Simulation summary

- bilayer of α-In2Se3-type In2S3 (fourfold side down) midway between AbBcA BaAcB and AbBcA CbBaC stacking, registry given bottom first, anions in caps: rev-vdW-DF2 (remark: not checked against measurements; rough, as the gap is nearly or fully closed; a layer's own planes slip at some shifts, so it may keep its form only by symmetry; sensitive to the choice of valence shells) energy relative to AbBcA BaAcB stacking 21.02 meV per unit cell, interlayer spacing between the facing atomic planes 3.055 Å